compound & space group & system & method & remark & calculated energy gap [eV] & experimental value \\
\hline
O$_{9}$Pb$_{3}$Ru$_{2}$Sn & P4/mmm & - & HSE03 & - & 0.00 & - \\
Ge$_{2}$SiZr & Amm2 & - & DFT (PBEsol) & - & 0.00 & - \\
hexagonal GeSb4Te7 & P-3m1 & +1.2% biaxial strain in the (0001) plane & LDA (VWN) & doubtful: the gap is so narrow that the bands may be crossed or inverted & 0.08 & GeSb4Te7 (amorphous): optical gap 0.5 eV (film, optical transmission) \\
copper(II) selenide & Cmcm & uniaxially strained by +0.75% along [001] & DFT (PBE) & - & 0.00 & - \\
ordered CsCl$_{0.5}$Br$_{0.5}$ & P4/mmm & - & DFT (r2SCAN) & - & 5.16 & - \\
ordered Hf$_{0.75}$Ti$_{0.25}$O$_{2}$ & P2/m & under 3 GPa & r2SCANh & - & 3.61 & - \\
C$_{2}$HfSi & P3m1 & +2% axial strain along [0001] at fixed cross-section & AM05 & - & 1.09 & - \\
GaInO$_{3}$ & P6$_{3}$/mmc & - & WC & - & 1.20 & GaInO3 (β-Ga2O3 type, C2/m): band gap 3.3 eV (approximate) \\
HfN$_{6}$Zr$_{5}$ & C2/m & uniaxially strained by +1% along [001] & DFT (PBE) & - & 0.00 & - \\
InRbTe$_{2}$ & I4/mcm & - & HSE06@PBE & - & 1.84 & - \\
CoTe$_{2}$Zn & R3m & uniaxially strained by -1.5% along [1$\bar{1}$00] & DFT (PBEsol) & - & 0.00 & - \\
O$_{6}$SnSr$_{2}$Zr & Fm$\bar{3}$m & - & GW (G0W0@PBE) & - & 5.74 & - \\